Calculated properties

formula; system; method; remark; ⁷⁵As hyperfine principal component A1 (ordered by increasing magnitude) [MHz]; ⁷⁵As hyperfine principal component A2 (ordered by magnitude) [MHz]; ⁷⁵As principal hyperfine coupling constant of largest magnitude [MHz]
GaN; arsenic-iron pair (As_N–Fe_Ga), charge +2, spin 5/2, about Cs symmetry, nucleus: As with 1 Fe at 2.32 Å and 3 Ga at 2.35 to 2.42 Å, part of the defect, 2.32 Å from the atom with the most spin; DFT-HSE06; "a state with opposed spins is lower; not HSE06's ground state; the isotropic part lacks core polarization; in a test radical the isotropic part was over 25% off the all-electron value"; -0.95; -67.1; 89.4